Calculated properties

Bi4SSe5 (space group C2/m) / r²SCAN+D3(BJ) / directional harmonic mean hole mass ⟨1/mh*⟩⁻¹ 0.614 m0
WAs2 (space group C2/m), +1.2% biaxial strain in the (010) plane / DFT (r2SCAN) / lowest zone-center optical phonon frequency (negative if imaginary) 116.1 cm^-1
SrS2 (space group C2/c), on the lattice of CaS2 / DFT (PBEsol) / Γ-point frequency of the computational cell's topmost phonon branch 431.2 cm^-1
Pb2CdMgAs4 (space group I-4) / TPSS (remark: doubtful: it includes the strain energy of another functional's geometry) / ΔHf -0.04 eV/atom
WPtAg (space group P4/nmm), +2.4% biaxial strain in the (001) plane / hybrid DFT (HSE06) / cell volume per atom 16.4 Å³ per atom
ZnZr3C (space group Pm-3m) / DFT (r2SCAN) / ΔHf -0.53 eV/atom
ScLaLi2Te4 (space group P2/m) / r²SCAN+D3(BJ) (remark: doubtful: it includes the strain energy of another functional's geometry) / ΔHf -1.47 eV/atom
TaRbSCl4 (space group C2) / DFT (r2SCAN) / cell volume per atom 29.0 Å³ per atom
Al2Ga2PSb2As (space group C2) / PET-OMAD-S (machine-learned potential) / lowest zone-center optical phonon frequency (negative if imaginary) 68.77 cm^-1
Nb4Ge3Sn (space group Pm) / HSEsol+SOC / cell volume per atom 18.7 Å³ per atom
Pd3PtNb2 (space group Pmm2) / DFT (PBEsol) / bulk modulus 234 GPa
PbHfO4 (space group I41md) / DFT (PBEsol) (remark: doubtful: the cell and its end members may not have kept one structure) / energy of mixing ΔE_mix (reference states: PbO2 and HfO2, both in space group P42/mnm) 36.72 meV atom⁻¹
Ti2ZrLuP2 (space group I4mm), -1.5% (001) biaxial strain / DFT (r2SCAN) / cell volume per atom 16.7 Å³ per atom
ZnAgPt2 (space group P4/mmm) / DFT (PBEsol) / density of states N(E) averaged over approximately EF ± 0.2 eV 0.331 states/eV per atom / Hill-averaged shear modulus GH 61.55 GPa / E_Hill 167.1 GPa / stiffness matrix element C11 308.7 GPa / stiffness matrix element C12 116.9 GPa / stiffness matrix element C13 172.5 GPa
trizirconium tetranitride (space group R-3m), -0.8% (0001) biaxial strain / evGW0@r²SCAN / theoretical band gap 1.49 eV [expt.: unstrained Zr3N4 (phase not stated): band gap 2.2 eV (approximate value)]
Ga3PtMg3Ge2 (space group P-62m) / optB88-vdW / ΔHf -0.36 eV/atom
TiTaSiC3 (space group P3m1) / DFT (PBEsol) / lowest zone-center optical phonon frequency (negative if imaginary) 92.10 cm^-1
ZnCuNiZr (space group F-43m) / DFT (r2SCAN) / ρ 8.118 g/cm³ / mean nearest-neighbour distance 2.646 angstrom / cell length a 6.111 angstrom / average Zr-site bond length (8 nearest neighbors) 2.646 angstrom
HgCd4Se4Te (space group Imm2), on the lattice of HgZn4Se4Te / DFT (PBEsol) / lowest zone-center optical phonon frequency (negative if imaginary) -42.09 cm^-1
TiGeTe4 (space group P21212) / hybrid DFT (HSE06) / theoretical band gap 0.00 eV
Pb2Mg2Se3Te (space group Cm) / DFT (PBEsol) / speed of sound (shear waves, polycrystal) 1.790 km s⁻¹ / elastic Debye temperature θD 199.8 K
Ti2Se (space group P63/mmc), fixed Ti2Te cell / hybrid DFT (HSE06) / theoretical band gap 0.00 eV
AgZnBa2N (space group P4/mmm) / DFT (r2SCAN) / product of resistivity and electron mean free path along the c direction 9.378 10⁻¹⁶ Ω m²
SiSb2S4 (space group R-3m) / hybrid DFT (HSE06) / theoretical smallest direct gap 0.631 eV
Al2ZrSr2BaO9 (space group P-3m1) / HSEsol / density of states N(E) averaged over approximately EF ± 0.4 eV 0.450 states/eV per atom / Γ-point frequency of the computational cell's topmost phonon branch 802.6 cm^-1
In6N4PAs (space group P3m1) / r²SCAN+D4 / ΔHf -0.05 eV/atom
Zn2HgMg2Te5 (space group I-4m2), at p = 1.5 GPa / TASK / theoretical smallest direct gap 2.114 eV
AuYO2 (space group R-3m) / DFT (PBEsol) / stiffness matrix element C13 100.9 GPa / stiffness matrix element C33 291.9 GPa / stiffness matrix element C44 8.68 GPa / VRH Poisson's ratio 0.395
SnPt2ZrCa (space group I-4m2) / DFT (r2SCAN) / density of states N(E) averaged over approximately EF ± 0.2 eV 0.568 states/eV per atom
Al3P2As (space group Imm2), +1.6% biaxial strain in the (001) plane / rMGGAC / theoretical band gap 2.08 eV
Rb2TlI3 (space group Immm) / hybrid DFT (HSE06) / ΔHf -1.41 eV/atom
HfYSbO6 (space group P312) / DFT (r2SCAN) (remark: without LO-TO splitting) / highest phonon wavenumber at q = 0 (without LO–TO splitting) 672 cm^-1